First-principles data

## cubic Sr3PBr3 (Pm-3m)
HSE results
theoretical minimum direct band gap: 2.321 eV

## monoclinic SnGeSe4 (C2), -3% [100] uniaxial strain
PET-OMat-S (machine-learned potential) results
lowest zone-centre optic mode frequency (negative when imaginary): 42.61 cm-1

## tetragonal ScPd5S (P4/mmm)
r²SCAN results
volume per atom: 16 Å3/atom

## orthorhombic Mg3Y6Al2In (Immm)
r²SCAN results
volume per atom: 26 Å3/atom